Simulation summary

| Formula | Space group | System | Method | Remark | Result |
|---|---|---|---|---|---|
| α-quartz SiO2(10-10) with 7.6 vicinal silanols per nm² | - | etch step (*O)3Si(OH) + HCl(g) → (*O)2SiCl(OH) + *OH (HCl breaking the Si-O back bond), 1.31 nm² cell | r2SCAN+rVV10 | - | outward dipole moment of the cell with the products adsorbed, relative to the unreacted surface -0.07 e Å |
| amorphous Al2O3 with one added Au atom | - | charge state -1, averaged over the lowest-energy site in each cell | r2SCAN | a learned potential made the glass | QTAIM charge of Au -0.81 e; total spin magnetic moment 0.0 μ_B |
| cubic Y2O3 | Ia-3 | Ge on Y's site next to Hf on Y's site, in its lowest form at each charge | r2SCAN | not checked against measurements | lowest principal value of the defect elastic dipole, q = -2, Fermi energy at the valence-band maximum (expansion positive) -3.1 eV; P2 (principal elastic dipole components ordered P1 ≤ P2 ≤ P3, positive = expansive), q = -2, EF = E_VBM 6.8 eV; largest principal value of the elastic dipole tensor in charge state -2 with the Fermi level at the VBM (positive for lattice expansion) 7.8 eV |
| a free-standing (111) film of 5 cation layers cut from rhombohedral (R3) HfO2 | - | indexed on a 5.1 × 5.1 × 5.1 Å cell, with 2 × (O replaced by NH) on each face per 44 Å² cell, faces named by its polarization as cut | r2SCAN+rVV10 | not checked against measurements; the film left that phase as it relaxed, and what it became depends on the search | slab excess energy over the bulk crystal and isolated NH3 and H2O at 0 K, divided by the combined area of both faces 1.987 J m⁻²; E_form referenced to monoclinic P21/c bulk and free molecular NH3 and H2O at 0 K 735.4 meV per cation |
| gaseous ZrCpMe3 | - | name: (cyclopentadienyl)trimethylzirconium | G0W0@ωB97X-D3(BJ)//ωB97X-D3(BJ) | not checked against measurements | ionization energy of occupied level 13, counted from the highest, degenerate levels grouped 27.2 eV; ionization energy of occupied level 14, counted from the highest, degenerate levels grouped 36.1 eV |
| amorphous indium gallium zinc oxide with an atomic ratio of In:Ga:Zn = 2:1:2 | - | hydroxyl's O at interstitial H (charge +1) | r2SCAN with half a core hole | such values missed their lab check; a learned potential made the glass; some sites aren't minima in HSE06; some sites include a lasting rearrangement of the glass | mean O K-edge onset energy of the 6 sites coordinated by 2 In and 1 Zn (at a cross section of 0.25 Mb, 1 eV broadening, aligned to the experimental ZnO peak) 533.30 eV; mean O K-edge onset energy of the 4 sites coordinated by 1 In and 1 Zn (at a cross section of 0.25 Mb, 1 eV broadening, aligned to the experimental ZnO peak) 533.38 eV; mean O K-edge onset energy of the 4 sites coordinated by 1 In and 2 Zn (at a cross section of 0.25 Mb, 1 eV broadening, aligned to the experimental ZnO peak) 533.76 eV; mean O K-edge centroid energy for 28 sites (528–548 eV window, 1 eV broadening, calibrated against the experimental ZnO peak) 540.07 eV; spectral centre of mass of the O K-edge absorption (528 to 548 eV, 1 eV smearing, calibrated using the measured peak of ZnO, minimum among 28 sites) 539.46 eV; center of gravity of the O K-edge absorption spectrum between 528 and 548 eV (broadened by 1 eV, calibrated against the measured peak of ZnO, highest of 28 sites) 540.54 eV |
| the gas-phase oxidative addition Co(CH2CHCH2)(CO)2 + HI → CoH(CH2CHCH2)I(CO)2 | - | - | ωB97X-D3(BJ) | - | Hirshfeld atomic charge on cobalt in reactant 1 -0.01 e; separation between the I and H atoms of the second reactant's reacting bond 1.61 Å; MBO of the reacting I–H bond in reactant 2 0.99; Hirshfeld atomic charge q(I) in the second reactant -0.06 e |
| amorphous indium gallium zinc oxide with an atomic ratio of In:Ga:Zn = 5:1:3 | - | O atom (bonded to 3 In and 1 Zn; 2.96 Å from the defect) (the lower in shift of 2 such) at an O vacancy with one H 3.8 Å away (charge -1; as H on metal; the missing O was bonded to 1 Ga and 2 Zn; the metals nearest to the vacant site are In at 1.6 Å, In at 1.8 Å, Zn at 1.9 Å, Zn at 3.5 Å and In at 3.6 Å) | r2SCAN | not checked against measurements; a learned potential made the glass; it may ionize in a larger cell; metals trap two of the electrons, and in HSE06 such forms are almost never as stable as charge +1; without the cell's charged background, about 0.2 eV higher per unit of positive charge; with the core hole its sign may differ | initial-state ΔBE(O 1s) vs. the O mean in the defect-free film -0.08 eV; initial-state O 1s core-level binding energy shift relative to the same atom in the defect-free structure -0.09 eV |
| an extra Rh atom in amorphous SiO2 of low density | - | charge +1, mean over cells | PBEsol on r2SCAN geometries | not checked against measurements; the glass is a bond-switching model | Em for migration 10 Å away from the lowest-energy site 0.72 eV |
| clean anatase TiO2(101) | - | C atom (bonded to 3 F and C) of intact adsorbed CF3COOH, adsorption density 0.86 nm⁻² | r2SCAN ΔSCF on r2SCAN+rVV10 geometries | not checked against measurements | chemical shift ΔEb of the carbon 1s binding energy relative to carbon bonded to 3 fluorine atoms and to carbon in CF3COOH vapour -1.07 eV; C 1s chemical shift in the initial-state approximation, referenced to carbon bonded to 3 F and one C in the free CF3COOH molecule 0.14 eV; ΔBE_final-state(C 1s) vs. C bonded to 3 F and C in CF3COOH(g) -1.21 eV |
| amorphous HfO2/amorphous SiO2 heterostructure | - | added O atom (bonded to 4 Hf at 2.09 to 2.29 Å; 1.8 Å into the amorphous HfO2 from the interface) at interstitial O (charge 0; 1.8 Å into the amorphous HfO2 from the interface) in a stack | PBEsol ΔSCF on HSE06 geometries | atoms' shifts narrowly missed their lab check; one small model of the interface; includes a wider rearrangement of the stack; atoms move off their sites | O 1s core-electron binding energy shift (ΔCEBE), zeroed at the interior average of the amorphous HfO2 film without the defect 0.37 eV; initial-state contribution to the O 1s core-level shift relative to the mean line position inside defect-free amorphous HfO2 0.33 eV; total minus initial-state O 1s BE shift, both measured from the mean line inside the amorphous HfO2 with the defect absent 0.04 eV |
| the reaction Al(CH3CH(CH2)CH3)(dmap)* → Al(CH3CH(CH2)CH3)* + dmap* on Al-terminated NiAl(100) | - | dmap: 1-dimethylamino-2-propoxide | r2SCAN+rVV10//rev-vdW-DF2 | this method puts whole depositions too far uphill | reaction energy with each species adsorbed separately -0.27 eV |
| ZnInGaO4 | R3m | Be on Ga's site, ordered model, charge +1, no free-carrier scattering, 1e20 defects/cm³ | PBEsol (partly with r2SCAN force constants) + T-matrix and Boltzmann transport | the same calculation in r2SCAN missed its lab check on dopants that give free carriers; the defect's scattering is probably a little low; the real, disordered material conducts heat much less well | κL (⊥ c, 300 K) 19.1 W m⁻¹ K⁻¹; κph(300 K) along c 13.6 W m⁻¹ K⁻¹ |
| 1T-HfS2 | P-3m1 | interstitial Ni | HSE06 | a lower state may be missing; a charge may not be stable; this method missed its lab check on levels | no-phonon line energy for hole trapping by the defect in charge state +1 1.27 eV; Franck–Condon shift for hole capture at charge +1 1.48 eV |
| O vacancy with added H near the interface of orthorhombic Hf0.5Zr0.5O2(100) on amorphous SiO2 | - | located 1.8 Å inside the orthorhombic Hf0.5Zr0.5O2 layer from interface 1 | r2SCAN | one site in one model; the defect moves or rebonds away from this site; the passivant doesn't stay bonded at the defect; includes a wider rearrangement of the stack; its depth differs with its charge; not checked against measurements | detachment energy of hydrogen as a free atom, with the charge state staying at +2 0.33 eV |
| zinc-blende InP | F-43m | P on In's site next to interstitial H, charge +1, C3v symmetry, local vibrational mode: the 3rd highest of 9 found about its light atoms, 2-fold degenerate | PBEsol at r2SCAN's lattice | further local modes may be missing | harmonic mode frequency ω (64-site supercell, Brillouin zone sampled at one point) 373 cm-1 |